DFT results

formula & space group & system & functional & frequency below which phonons contribute 50% of κL in 100 nm grains [cm^-1] & frequency below which phonons contribute 90% of κL in 100 nm grains [cm^-1] \\
\hline
Sr₂SiO₄ & Fddd & temperature: 600 K & r2SCAN & 70 & 191 \\
Li₄TlF₇ & F4̄3m & temperature: 300 K & r2SCAN & 70 & 272 \\
BaMgPF & P4/nmm & temperature: 300 K & r2SCAN & 94 & 237 \\
W₃MoTe₂Se₆ & P6̄m2 & temperature: 600 K & r2SCAN+rVV10 & 76 & 120 \\
CaMg₆VO₈ & P4/mmm & temperature: 300 K & r2SCAN+U & 160 & 335 \\
BaZnS₂ & Pnma & temperature: 300 K & r2SCAN+rVV10 & 73 & 203 \\
BaSrMgS₃ & Pnma & temperature: 300 K & r2SCAN+rVV10 & 53 & 181 \\
CaMgSn & P4/nmm & temperature: 600 K & r2SCAN & 67 & 183 \\
Ti(AsO₄)F & C2/c & temperature: 600 K & r2SCAN & 83 & 352 \\
3R-WSe₂ & - & temperature: 300 K & r2SCAN+rVV10 & 82 & 124 \\
pseudocubic Si₃P₄ & P4̄3m & temperature: 300 K & r2SCAN & 127 & 227 \\
Gd₂CF₂ & P3̄m1 & temperature: 600 K & r2SCAN & 83 & 318 \\